{"formula": "gas-phase ligand swap Nb(N(CH3)2)5 + SiH2Cl2 → Nb(N(CH3)2)4Cl + SiH2ClN(CH3)2", "xc": "ωB97X-D3(BJ)", "new Nb–Cl bond length in the first product [Å]": 2.47, "Nb–Cl Mayer bond order in the first product (new bond)": 1.02, "q_Hirshfeld(Nb) in product 1 [e]": 0.82, "length of the newly formed Si–N bond in the second product [Å]": 1.70, "MBO of the newly formed Si–N bond in product 2": 1.21, "Hirshfeld charge at the Si center of the second product [e]": 0.36}